DFT results

* pristine monoclinic HfO$_2$(001), surface Hf atom (bonded to 4 O, and to 3 F of the adsorbate; 0.8 Å below the adsorbate-free surface's top heavy atom) beside reacted MoF6 (split into F4Mo (on Hf and O) and 2 × F (on Hf)), adsorption density 0.95 nm⁻²: HSE06 ΔSCF on r²SCAN+rVV10 geometries (remark: its lab check passed, but had no case like this; the surface is metastable, as it has a lower form; other products may be lower; less sure for a transition metal in a compound) hafnium 4f7/2 core-electron binding energy shift (ΔCEBE) from the same level in the substrate 0.32 eV